When an O atom (bonded to 2 In and 2 Zn; 3.36 Å from the defect) at an O vacancy holding one H (charge -1; as H on metal; the missing O was bonded to 2 In and 2 Zn; nearest metals In at 1.7 Å, Zn at 1.8 Å, In at 2.1 Å, Zn at 2.3 Å and Ga at 3.4 Å) in amorphous InGaZnO4 of low density (5.24 g/cm³) is calculated with r2SCAN (remark: not checked against measurements; a learned potential made the glass; it may ionize in a larger cell; metals trap two of the electrons, and in HSE06 such forms are almost never as stable as charge +1; without the cell's charged background, about 0.2 eV higher per unit of positive charge; with the core hole its sign may differ), the O 1s binding energy shift in the initial-state approximation, relative to the O mean in the pristine film is -0.41 eV and the ΔE_B(O 1s, initial state) with respect to the same site in the defect-free cell is -0.12 eV.